Simulation summary

r²SCAN+U gives orthorhombic copper manganese vanadium oxide (CuMnVO₄) in Cmcm a rms displacement at 298 K (V, a) of 0.073 Å, a rms displacement at 298 K (V, b) of 0.073 Å, a rms displacement at 298 K (V, c) of 0.072 Å, a rms displacement at 298 K (O, a) of 0.099 Å, a rms displacement at 298 K (O, b) of 0.099 Å and a rms displacement at 298 K (O, c) of 0.088 Å.
r²SCAN gives orthorhombic iron copper germanide (Fe₂CuGe₂) in Pmma a rms displacement at 298 K (Ge, a) of 0.081 Å, a rms displacement at 298 K (Ge, b) of 0.081 Å and a rms displacement at 298 K (Ge, c) of 0.075 Å.